Calculated properties

the reaction MoCp(CO)2(NO)* → Mo(CO)2(NO)* + (Cp)* on Mo(111) was studied in rev-vdW-DF2 (remark: this method missed its lab check; an adsorbate's ring lies on the surface, and has nearly left its metal; it probably has a faster way to split), where its activation energy from the adsorbed reactant equals 0.75 eV.

Within RPBE//rev-vdW-DF2, hydrogen loss from adsorbed CH3OH (CH3OH* → CH2OH* + H*) on the Ir(211) slab carrying 1.6 preadsorbed C5H4Me groups per nm² (1.82 nm² cell) is found to have an activation energy from the adsorbed reactant of 0.64 eV and a reverse activation energy relative to the separately adsorbed products of 1.31 eV.

Within rev-vdW-DF2, oxygen loss from adsorbed HCOOH (HCOOH* → CHOH* + O*) on the Ru(0001) slab carrying 1.9 preadsorbed C5H4Me groups per nm² (1.59 nm² cell) (remark: this method missed its lab check on clean surfaces' barriers) is found to have an activation energy from the adsorbed reactant of 0.72 eV.

Within rev-vdW-DF2, the reaction HCOOH* → CHOH* + O* on Rh(111) precovered with 1.9 (EtCp) per nm² (1.57 nm² cell) (remark: this method missed its lab check on clean surfaces' barriers) is found to have an activation energy from the adsorbed reactant of 0.86 eV and a reverse activation energy relative to the separately adsorbed products of 0.66 eV.

the reaction Ru(dmbd)(CO)3* → Ru(CH3C(CH2)C(CH2)CH2)(CO)3* + H* on Al-terminated RuAl(100) precovered with 6.2 CH3 per nm² (1.61 nm² cell, dmbd: 2,3-dimethylbutadiene) was studied in r²SCAN+rVV10//rev-vdW-DF2 (remark: the same calculation in rev-vdW-DF2 missed its lab check on clean surfaces' barriers; the barrier may be too high, as the path starts above the reactants' lowest state), where its activation energy from the adsorbed reactant equals 2.00 eV and its ETS − E(gas-phase reactant) equals 1.16 eV.

Within RPBE//rev-vdW-DF2, loss of one H atom from adsorbed CH3NC(CH3)N to the surface, forming CH3NC(CH2)N* and H*, on Al-terminated NiAl(100) is found to have an activation energy from the adsorbed reactant of 1.25 eV.

CH3CNCH2* → CH3C* + CH2N* on the Al/Cu-terminated θ-CuAl2(101) surface was studied in RPBE//rev-vdW-DF2, where its activation energy from the adsorbed reactant equals 1.59 eV.

SiH3N(CH3)2* → SiH2N(CH3)2* + H* over Si-terminated CoSi2(111) in the presence of 1.3 iPr-amd per nm² (1.49 nm² cell, iPr-amd: N,N'-diisopropylacetamidinate) was studied in optB88-vdW//rev-vdW-DF2 (remark: the same calculation in rev-vdW-DF2 missed its lab check on clean surfaces' barriers; it may split as it lands), where its activation energy from the adsorbed reactant equals 0.61 eV.